## C4H10K2O12P4Zn2 (space group P-1)
r²SCAN+rVV10 results
elastic constant (C45): -1.5 GPa
elastic constant (C46): -0.6 GPa
elastic constant (C56): 0.1 GPa

## CoNa2O10Si4 (space group P-1)
r²SCAN+U results
elastic constant (C24): -6.5 GPa
elastic constant (C25): -10.0 GPa
elastic constant (C26): -4.5 GPa
elastic constant (C34): -2.7 GPa
elastic constant (C35): -16.1 GPa
elastic constant (C36): -6.8 GPa

## C7Mo2Y5 (space group Cmmm)
r²SCAN results
elastic constant (C44): 117 GPa
elastic constant (C55): 39.9 GPa
elastic constant (C66): 65.7 GPa

## CuMo2O8Y (space group P1)
r²SCAN results
elastic constant (C11): 162 GPa
elastic constant (C12): 85.2 GPa
elastic constant (C13): 52.6 GPa
elastic constant (C22): 216 GPa
elastic constant (C23): 81.4 GPa
elastic constant (C33): 105 GPa

## GeNi9Ti2 (space group P4/mmm)
r²SCAN results
elastic constant (C11): 312 GPa
elastic constant (C12): 163 GPa
elastic constant (C13): 167 GPa
elastic constant (C33): 307 GPa
elastic constant (C44): 137 GPa
elastic constant (C66): 133 GPa

## Pt4Y3Zn4 (space group Immm)
r²SCAN results
elastic constant (C44): 23.0 GPa
elastic constant (C55): 15.0 GPa
elastic constant (C66): 63.7 GPa

## VCo6Ga5 (space group Cmmm)
r²SCAN results
elastic constant (C44): 110 GPa
elastic constant (C55): 124 GPa
elastic constant (C66): 71.7 GPa

## Mg2PtZn6 (space group C2/m)
r²SCAN results
remark: elastically unstable
elastic constant (C11): 98.1 GPa
elastic constant (C12): 72.3 GPa
elastic constant (C13): 89.1 GPa
elastic constant (C22): 169 GPa
elastic constant (C23): 42.1 GPa
elastic constant (C33): 144 GPa

## Fe4Hf5Ru (space group P4/mmm)
r²SCAN results
elastic constant (C11): 324 GPa
elastic constant (C12): 87.5 GPa
elastic constant (C13): 82.9 GPa
elastic constant (C33): 344 GPa
elastic constant (C44): 68.5 GPa
elastic constant (C66): 76.9 GPa

## AgMoO6Ti (space group P1)
r²SCAN results
elastic constant (C11): 119 GPa
elastic constant (C12): 63.6 GPa
elastic constant (C13): 63.8 GPa
elastic constant (C22): 242 GPa
elastic constant (C23): 119 GPa
elastic constant (C33): 242 GPa

## GdGe2Ni (space group Cmcm)
r²SCAN results
elastic constant (C44): 66.1 GPa
elastic constant (C55): 51.6 GPa
elastic constant (C66): 55.7 GPa

## RuV2W3 (space group I4_1/amd)
r²SCAN results
elastic constant (C11): 443 GPa
elastic constant (C12): 222 GPa
elastic constant (C13): 180 GPa
elastic constant (C33): 478 GPa
elastic constant (C44): 116 GPa
elastic constant (C66): 144 GPa

## S4Zr3 (space group Cmmm)
r²SCAN results
elastic constant (C44): 28.8 GPa
elastic constant (C55): 94.3 GPa
elastic constant (C66): 34.3 GPa

## AgLa2NiZn (space group P2_1/m)
r²SCAN results
elastic constant (C44): 7.3 GPa
elastic constant (C55): 19.8 GPa
elastic constant (C66): 18.8 GPa
elastic constant (C15): 0.7 GPa
elastic constant (C25): 5.7 GPa
elastic constant (C35): 5.1 GPa

## Co5Ga4Mg (space group P4/mmm)
r²SCAN results
elastic constant (C11): 215 GPa
elastic constant (C12): 93.2 GPa
elastic constant (C13): 83.7 GPa
elastic constant (C33): 221 GPa
elastic constant (C44): 113 GPa
elastic constant (C66): 117 GPa

## GePZr3 (space group Cmcm)
r²SCAN results
elastic constant (C44): 53.3 GPa
elastic constant (C55): 73.2 GPa
elastic constant (C66): 89.0 GPa